Computed values

compound & theory & remark & result \\
\hline
TiN(001) on Ti-ended Ti2AlN(0001) (211 MAX structure) & r²SCAN+rVV10 & - & W_sep 3.13 J m⁻²; min(W_sep, 2γ_metal) 3.13 J m⁻²; Young–Dupré contact angle 41 deg; interlayer distance at the interface 2.08 Å \\
F-43m AlP(110) on Pbcn CaNb2O6(010) & r²SCAN+rVV10 & - & W_sep 1.29 J m⁻²; shortest film–substrate distance 1.81 Å; interface dipole barrier 1.12 eV \\
Ag(111) deposited on Ru-terminated caesium chloride-type RuSi(111) & r²SCAN+rVV10 & - & W_sep 2.50 J m⁻²; min(W_sep, 2γ_metal) 2.48 J m⁻²; Young–Dupré contact angle 0 deg; interlayer distance at the interface 2.19 Å \\
Ca(001) deposited on Ta-terminated ε-Fe2N-type Ta₂N(10−11) & r²SCAN+rVV10 & - & W_sep 2.42 J m⁻²; min(W_sep, 2γ_metal) 1.10 J m⁻²; Young–Dupré contact angle 0 deg; interlayer distance at the interface 1.73 Å \\
Pt(111) deposited on TiO₂(001) (brookite type) & r²SCAN+rVV10 & this method failed a lab check: a work of adhesion's change between two substrates & W_sep 1.17 J m⁻²; min(W_sep, 2γ_metal) 1.17 J m⁻²; Young–Dupré contact angle 116 deg \\
cubic Ir(111) grown on cubic Nb₃Ge(111) & r²SCAN+rVV10 & - & W_sep 4.80 J m⁻²; shortest film–substrate distance 2.54 Å; contact potential difference Φ(Ir) − Φ(Nb₃Ge) 1.92 eV \\
fluorite CaF₂(111) grown on monoclinic LaNbO₄(22-1) & r²SCAN+rVV10 & - & W_sep 1.62 J m⁻²; shortest film–substrate distance 2.38 Å; interface dipole barrier -0.58 eV \\
Sc(0001) on AlF3(11−20) (rhombohedral trifluoride structure) & r²SCAN+rVV10 & the interface didn't stay intact; this method failed its lab check & W_sep 1.57 J m⁻²; min(W_sep, 2γ_metal) 1.57 J m⁻²; Young–Dupré contact angle 87 deg \\
hexagonal Ti₂GaC(0001) grown on cubic TaN(100) & r²SCAN+rVV10 & - & W_sep 3.98 J m⁻²; shortest film–substrate distance 2.07 Å; contact potential difference Φ(Ti₂GaC) − Φ(TaN) 1.73 eV \\
α-Ti₃AlC₂(0001) grown on orthorhombic Sr₂PdO₃(001) & r²SCAN+rVV10 & this method failed a lab check: work of separation & W_sep 3.50 J m⁻² \\
R-3m YOF(0001) on Pbam Ca2SnO4(010) & r²SCAN+rVV10 & - & W_sep 0.99 J m⁻²; shortest film–substrate distance 2.24 Å; interface dipole barrier 1.41 eV \\
C49 ZrSi₂(010) grown on pyrochlore Bi₂Ir₂O₇(100) & r²SCAN+rVV10 & - & W_sep 4.32 J m⁻²; shortest film–substrate distance 1.89 Å; contact potential difference Φ(ZrSi₂) − Φ(Bi₂Ir₂O₇) 0.05 eV \\
Co(0001) deposited on Li-terminated γ-LiAlO2-type LiAlO₂(101) & r²SCAN+rVV10 & this method failed a lab check: a work of adhesion's change between two substrates & W_sep 0.75 J m⁻²; min(W_sep, 2γ_metal) 0.75 J m⁻²; Young–Dupré contact angle 135 deg \\
orthorhombic Zn₂SnO₄(010) [spinel (110)] grown on cubic CuI(110) & r²SCAN+rVV10 & - & W_sep 0.81 J m⁻²; shortest film–substrate distance 2.00 Å; interface dipole barrier -0.50 eV \\
P4/mmm TiAl(101) on Cmcm Ca3VN3(010) & r²SCAN+rVV10 & this method failed a lab check: work of separation & W_sep 1.87 J m⁻² \\
F-43m InAs(111)A on F-43m AlSb(111)B, fit 3 & r²SCAN+rVV10 & - & W_sep 2.02 J m⁻²; shortest cross-interface distance d_min 2.53 Å; interface dipole potential step -0.45 eV \\
R-3m Bi4Se3(0001) on I4/mmm In(101) & r²SCAN+rVV10 & - & W_sep 0.61 J m⁻²; shortest film–substrate distance 3.13 Å; contact potential difference Φ(Bi₄Se₃) − Φ(In) 0.58 eV \\
cubic GaAs(110) grown on triclinic Ca₂V₂O₇(001) & r²SCAN+rVV10 & - & W_sep 0.42 J m⁻²; shortest film–substrate distance 1.94 Å; interface dipole barrier 0.95 eV \\
tetragonal MnAl(001) grown on pyrite-type RuTe₂(100) & r²SCAN+rVV10 & this method failed a lab check: work of separation & W_sep 2.06 J m⁻² \\
rhombohedral Bi₂Te₂S(0001) grown on wurtz-stannite Cu₂HgSiS₄(010) & r²SCAN+rVV10 & - & W_sep 0.27 J m⁻²; shortest film–substrate distance 3.49 Å; interface dipole barrier -0.07 eV \\
1T'-MoTe₂(001) grown on rock-salt ThP(100) & r²SCAN+rVV10 & - & W_sep 0.89 J m⁻²; shortest film–substrate distance 3.13 Å; contact potential difference Φ(MoTe₂) − Φ(ThP) 1.77 eV \\
cubic YP(100) grown on monoclinic Ba₂ZnO₃(001) & r²SCAN+rVV10 & this method failed a lab check: work of separation & W_sep 0.93 J m⁻² \\
cubic TiC(100) grown on tetragonal SnO(001) & r²SCAN+rVV10 & this method failed a lab check: work of separation & W_sep 0.44 J m⁻² \\
Fm-3m Co2MnSn(110) on Imma Zn2SnO4(010) [spinel (110)] & r²SCAN+rVV10 & this method failed a lab check: work of separation & W_sep 2.15 J m⁻² \\